First-principles data

## CaYAgSe3 [P21/m, #11]
HSE06 + spin-orbit coupling results
intrinsic Seebeck coefficient at 900 K with DOS scattering: -710 μV/K

## Ca3(BO3)2 [R-3c], electrons
HSE06 + spin-orbit coupling results
Seebeck coefficient at 300 K and a carrier concentration of 1e+18 cm⁻³: -410 μV/K
Seebeck coefficient at 300 K and a carrier concentration of 1e+19 cm⁻³: -219 μV/K
Seebeck coefficient at 300 K and a carrier concentration of 1e+20 cm⁻³: -72 μV/K

## Li8PtO6 [R-3, #148]
DFT-r2SCAN results
cohesive energy E_c including the spin-orbit interaction: 4.12 eV per atom

## TiGeSi [C2/c]
DFT-r2SCAN results
√⟨u_a²⟩ of Ti at 298 K: 0.058 Å
√⟨u_b²⟩ of Ti at 298 K: 0.064 Å
√⟨u_c²⟩ of Ti at 298 K: 0.056 Å
√⟨u_a²⟩ of Ge at 298 K: 0.073 Å
√⟨u_b²⟩ of Ge at 298 K: 0.078 Å
√⟨u_c²⟩ of Ge at 298 K: 0.062 Å